Within r²SCAN+rVV10, Cs4Pd (space group Cmcm) is found to have a volume of 77.5 Å³/atom. Within HSE06+D3, ZnGa2GeAs4 (space group I-42m) is found to have a theoretical least direct gap of 1.43 eV, a theoretical band gap with spin-orbit coupling of 1.33 eV, a density of 5.46 g/cm³ and an energy above competing phases of 3 meV/atom. trigonal GaAlGeSiAs2 (space group P3m1) was studied in HSE06 hybrid DFT, where its complexity factor of the electrons in HSE06 equals 7.7, its electron mass in HSE06, in the lightest direction equals 0.33 mₑ, its electron mass in HSE06, in the heaviest direction equals 0.39 mₑ, its least vertical distance from the electrons' band to the next, near its edge, in HSE06 equals 0.40 eV, its assured complexity factor of the electrons in HSE06 equals 7.7 and its assured density-of-states mass of the electrons in HSE06 equals 1.36 mₑ. a tetragonal NaSr2SbO(101) slab (space group P4/mmm) was studied in r²SCAN+rVV10, where its surface energy equals 0.82 J/m2.